Calculated properties

- Rh$_{3}$Ru (No. 44): GGA-PBE mean Rh–neighbor distance (12 nearest neighbors) 2.706 Å